Calculated properties

- Fe7Al (space group I4/mmm): MACE-MPA-0 (machine-learned potential) lowest zone-centre optic mode frequency (negative when imaginary) 168.5 cm⁻¹
- Zr4Pd5In (space group P4/mmm): PBEsol lowest zone-centre optic mode frequency (negative when imaginary) 38.06 cm⁻¹
- Cu3ScAl2Se6 (space group C2): PET-OMat-S+D3(BJ) (machine-learned potential) lowest zone-centre optic mode frequency (negative when imaginary) 36.32 cm⁻¹
- Sn2Si5C (space group P3m1): MACE-MPA-0 (machine-learned potential) lowest zone-centre optic mode frequency (negative when imaginary) 40.19 cm⁻¹
- CuW8 (space group I4/mmm): EAM (force field) lowest zone-centre optic mode frequency (negative when imaginary) 108.7 cm⁻¹
- In3Ga4AlSb8 (space group Pm): PET-OMAD-S (machine-learned potential) lowest zone-centre optic mode frequency (negative when imaginary) 24.88 cm⁻¹
- LaRuGeSi (space group P2_1/m): PBEsol lowest zone-centre optic mode frequency (negative when imaginary) 71.59 cm⁻¹
- Rb2TiWN4 (space group I-4): MACE-MPA-0 (machine-learned potential) lowest zone-centre optic mode frequency (negative when imaginary) 34.09 cm⁻¹
- Sr2YInTe4 (space group P2/m): PBEsol lowest zone-centre optic mode frequency (negative when imaginary) 41.04 cm⁻¹
- Cr3W6Mo2 (space group C2/m): PBEsol lowest zone-centre optic mode frequency (negative when imaginary) 62.98 cm⁻¹
- Sc3Y2Al2N7 (space group R3m): PET-OMAD-S (machine-learned potential) lowest zone-centre optic mode frequency (negative when imaginary) 74.31 cm⁻¹
- LiHf2Cl6 (space group P-31m): PET-OMat-S (machine-learned potential) lowest zone-centre optic mode frequency (negative when imaginary) -56.64 cm⁻¹
- FeIr4In3 (space group P4/mmm): HSE06 lowest zone-centre optic mode frequency (negative when imaginary) 86.11 cm⁻¹
- Lu2NBi (space group P4/nmm): PBEsol lowest zone-centre optic mode frequency (negative when imaginary) 46.76 cm⁻¹
- TlRbLi2Te2 (space group P4mm): PBEsol lowest zone-centre optic mode frequency (negative when imaginary) 34.20 cm⁻¹, average ε_∞ 7.699, long-wavelength index of refraction (isotropic average) 2.775
- Ru5Al2 (space group R-3m): SevenNet-0 (machine-learned potential) lowest zone-centre optic mode frequency (negative when imaginary) 51.32 cm⁻¹
- niobium oxide arsenate (NbAsO5) (space group P4/nmm): PET-MAD-S 1.6 (machine-learned potential) lowest zone-centre optic mode frequency (negative when imaginary) -88.40 cm⁻¹
- CuAu2Sb (space group Pmmm): SevenNet-l3i5 (machine-learned potential) lowest zone-centre optic mode frequency (negative when imaginary) -33.88 cm⁻¹
- Ru3Ga (space group Fm-3m): PET-OMat-S (machine-learned potential) lowest zone-centre optic mode frequency (negative when imaginary) 165.2 cm⁻¹
- HfSiSe (space group P4/nmm), -1% biaxial strain in the (100) plane: r2SCAN lowest zone-centre optic mode frequency (negative when imaginary) 94.88 cm⁻¹
- SrCu3InS4 (space group Ama2): PET-OMat-S (machine-learned potential) lowest zone-centre optic mode frequency (negative when imaginary) 29.78 cm⁻¹
- PbCdSe2 (space group P4/mmm): MACE-MPA-0 (machine-learned potential) lowest zone-centre optic mode frequency (negative when imaginary) -113.7 cm⁻¹
- Ni2AuZn (space group P4/mmm): HISS (remark: doubtful: the cell isn't fully relaxed) lowest zone-centre optic mode frequency (negative when imaginary) 108.2 cm⁻¹
- Al6VCrMn8 (space group I4/mmm): r2SCAN (remark: doubtful) lowest zone-centre optic mode frequency (negative when imaginary) 93.58 cm⁻¹